Simulation summary

1. LiHf6Zr10O29N (P1): r²SCAN D_calc 7.27 g/cm3, cohesive energy 7.41 eV per atom
2. In7Zr10N15 (P-3m1, #164): PBEsol D_calc 6.63 g/cm3, energy relative to competing phases 47 meV per atom, DOS at EF 0.10 per eV per atom
3. NaPb8Sn18Te27 (Fm-3m, #225): r²SCAN D_calc 6.78 g/cm3, energy relative to competing phases 5 meV per atom, cohesive energy 3.02 eV per atom, DOS at EF 0.17 per eV per atom
4. KLi2NbS4 (I-42m, #121): r²SCAN D_calc 2.39 g/cm3, energy relative to competing phases 21 meV per atom, cohesive energy 4.14 eV per atom
5. As2Te3 (P21/m, #11): r2SCAN+D4 D_calc 5.99 g/cm3 [measured: As2Te3 (monoclinic, C2/m): density = 6 g/cm³ (single crystal, 293 K)]
6. Li4BeAl6SiO8N4 (Pmn21, #31): r2SCAN+rVV10 D_calc 2.94 g/cm3, energy relative to competing phases 38 meV per atom, cohesive energy 5.81 eV per atom
7. RbTaTeO6 (Imma): r²SCAN D_calc 5.99 g/cm3, energy relative to competing phases -80 meV per atom, cohesive energy 5.26 eV per atom
8. La4Nd2O9 (P-3m1, #164): r²SCAN D_calc 6.79 g/cm3, energy relative to competing phases 5 meV per atom
9. Zr5Si2B4N2 (P-3m1), no spin: r²SCAN D_calc 6.00 g/cm3, cohesive energy 6.66 eV per atom, DOS at EF 0.153 per eV per atom
10. NiPd2 (C2221): r²SCAN D_calc 10.89 g/cm3, energy relative to competing phases 54 meV per atom, cohesive energy 4.25 eV per atom, DOS at EF 0.86 per eV per atom
11. Ba3PtN (Cmcm): r²SCAN D_calc 6.58 g/cm3, energy relative to competing phases 172 meV per atom, cohesive energy 3.86 eV per atom, DOS at EF 0.54 per eV per atom
12. Rh4Hf3Te4 (P-43m): r²SCAN D_calc 9.86 g/cm3, energy relative to competing phases -15 meV per atom, cohesive energy 5.43 eV per atom
13. Bi2Ge2O7 (Fd-3m, #227): r²SCAN D_calc 8.55 g/cm3, energy relative to competing phases 99 meV per atom, cohesive energy 4.46 eV per atom
14. IrPd6Pt18Cu7 (R32): r²SCAN D_calc 17.18 g/cm3, energy relative to competing phases 35 meV per atom, cohesive energy 5.12 eV per atom, DOS at EF 1.14 per eV per atom
15. Bi2CrO4(SeO4)2 (C2/c, #15): r2SCAN+rVV10 D_calc 5.39 g/cm3, energy relative to competing phases 35 meV per atom, cohesive energy 4.02 eV per atom
16. Nb3Al2C2 (P63/mmc, #194): r²SCAN D_calc 5.79 g/cm3, energy relative to competing phases 114 meV per atom, cohesive energy 6.46 eV per atom, DOS at EF 0.30 per eV per atom
17. Dy8Si8O27 (P2/m): r²SCAN D_calc 5.72 g/cm3, energy relative to competing phases 34 meV per atom
18. Cs3Li2MgPSeS (Pmn21, #31): rev-vdW-DF2 D_calc 3.87 g/cm3, energy relative to competing phases 33 meV per atom
19. NbMo2O8 (Cm, #8): r2SCAN+rVV10 D_calc 4.56 g/cm3, energy relative to competing phases 32 meV per atom, cohesive energy 6.13 eV per atom, DOS at EF 0.20 per eV per atom
20. Nd2Ir2O7 (Cmc21): r²SCAN D_calc 9.26 g/cm3, energy relative to competing phases 147 meV per atom, DOS at EF 0.33 per eV per atom
21. Rb2SnTe5 (I4/mcm): r2SCAN+rVV10 D_calc 5.28 g/cm3, energy relative to competing phases -25 meV per atom, cohesive energy 2.87 eV per atom [measured: Rb2SnTe5 (tetragonal): density = 5.31 g/cm³ (X-ray density)]
22. MnFe6Ge6 (P6/mmm): r²SCAN D_calc 7.76 g/cm3, energy relative to competing phases 37 meV per atom, cohesive energy 4.23 eV per atom, DOS at EF 0.40 per eV per atom
23. Sc8Pt24B (P63mc, #186): r²SCAN D_calc 16.26 g/cm3, energy relative to competing phases 46 meV per atom, cohesive energy 6.37 eV per atom, DOS at EF 0.63 per eV per atom
24. AlV3O9 (C2/c, #15): r²SCAN D_calc 2.84 g/cm3, energy relative to competing phases 7 meV per atom, cohesive energy 5.97 eV per atom